First-principles data

Cd2ScPd3 (P4/mmm), on the lattice of Mg2ScPd3 by PET-OMat-S (machine-learned potential) => elastic stiffness coefficient c11 141.2 GPa, elastic stiffness coefficient c12 137.6 GPa, elastic stiffness coefficient c13 134.6 GPa, elastic stiffness coefficient c33 127.7 GPa, elastic stiffness coefficient c44 62.37 GPa
RbCN (R3m) by PET-OMat-S (machine-learned potential) => elastic stiffness coefficient c11 14.92 GPa, elastic stiffness coefficient c12 13.86 GPa, elastic stiffness coefficient c13 10.11 GPa, elastic stiffness coefficient c33 45.87 GPa, elastic stiffness coefficient c44 2.44 GPa
CdHgSn2S4 (I-42m) by MACE-MPA-0 (machine-learned potential) => elastic stiffness coefficient c11 39.97 GPa, elastic stiffness coefficient c12 34.77 GPa, elastic stiffness coefficient c13 35.28 GPa, elastic stiffness coefficient c33 44.81 GPa, elastic stiffness coefficient c44 -36.27 GPa
FrKNaP (P-3m1) by PET-MAD-S 1.6 (machine-learned potential) => elastic stiffness coefficient c11 29.53 GPa, elastic stiffness coefficient c12 6.24 GPa, elastic stiffness coefficient c13 -2.02 GPa, elastic stiffness coefficient c33 9.97 GPa, elastic stiffness coefficient c44 -27.09 GPa
KInSe2 (I-42d) by PET-MAD-S 1.6+D3(BJ) (machine-learned potential) (remark: doubtful: the cell is unstable against strain in DFT) => elastic stiffness coefficient c11 60.99 GPa, elastic stiffness coefficient c12 22.87 GPa, elastic stiffness coefficient c13 16.32 GPa, elastic stiffness coefficient c33 19.82 GPa, elastic stiffness coefficient c44 9.73 GPa
Hg3PdGa2Al3 (P-62m) by HSE06 => elastic stiffness coefficient c11 82.93 GPa, elastic stiffness coefficient c12 72.50 GPa, elastic stiffness coefficient c13 62.31 GPa, elastic stiffness coefficient c33 71.18 GPa, elastic stiffness coefficient c44 -5.08 GPa
Ag2NiAl4 (R-3m) by PET-OMat-S (machine-learned potential) => elastic stiffness coefficient c11 132.2 GPa, elastic stiffness coefficient c12 103.6 GPa, elastic stiffness coefficient c13 70.21 GPa, elastic stiffness coefficient c33 160.1 GPa, elastic stiffness coefficient c44 15.46 GPa
bcc In by PET-OMat-S (machine-learned potential) => elastic stiffness coefficient c11 43.31 GPa, elastic stiffness coefficient c12 35.21 GPa, elastic stiffness coefficient c44 -0.10 GPa